LuBiAl2O6 (space group Fm-3m, #225) by r2SCAN meta-GGA => volume 10.3 Å³/atom